With DD-PBE0 on HSE06 geometries, we obtain for germanium substituting for zirconium neighboring chlorine substituting for oxygen in m-zirconium dioxide (net charge 0, electron spin 1/2, host O site with 3 bonds to Zr averaging 2.09 Å, symmetry close to C1) (remark: this charge is never the stable one) a net spin magnetization summed over all Cl sites of 0.09 electrons, a net spin magnetization summed over all Ge sites of 0.43 electrons, a net spin magnetization summed over all O sites of 0.39 electrons and a net spin magnetization summed over all Zr sites of 0.08 electrons.